We ran HSE06 on NaNiO6I (P312) and found that its unit cell dimension a is 4.914 angstrom, its lattice parameter c is 5.280 angstrom, its density ρ is 4.581 g/cc, its mean distance to the closest neighbouring atom is 1.922 angstrom and its separation of the closest pair of atoms is 1.856 angstrom. Measurements on it find a = 4.962, c = 5.148 Å (trigonal, powder diffraction).

When a (010) slab of W5Ag (roughly 14 Å in thickness, a {100} face of the cubic parent, outermost tungsten substituted with tantalum) is calculated with LDA, the electronic density of states near the Fermi level (within about 0.2 eV) is 1.126 states/eV per atom.

When a neutral Al-on-W antisite in Ti2WAl (P4/mmm) (32-atom cell) is calculated with vdW-DF-cx, the electronic density of states near the Fermi level (within about 0.4 eV) is 0.661 states/eV per atom.

When Zr_V in V2Ru3 (I4/mmm) (1-in-10 replacement) is calculated with r²SCAN, the electronic density of states near the Fermi level (within about 0.4 eV) is 0.783 states/eV per atom.

When La_In⁰ (next to 6 In, 6 La and 2 Sr) in SrLa5In6 (Immm) (24-site supercell) is calculated with r²SCAN, the average outward relaxation of the first-neighbor shell around the defect is -0.002 angstrom and the maximum host-atom displacement Δr_max is 0.259 angstrom.

When Nb_V in V2CrB6 (P6/mmm) (1-in-12 replacement) is calculated with r²SCAN, the substitutional energy is 0.4 eV.

When a neutral Pd-on-Fe antisite in a sheet of FePd2O6 (36-atom cell) is calculated with r²SCAN (remark: doubtful: the cells may differ in a second way, such as a distortion that only some of them made, so their differences needn't come from the stated change), the electron affinity is 7.0 eV.

We ran r²SCAN+rVV10 on Na_Ca in CaAgRhH6 (F-43m) (1-in-8 replacement) and found that its substitutional energy is 3.8 eV.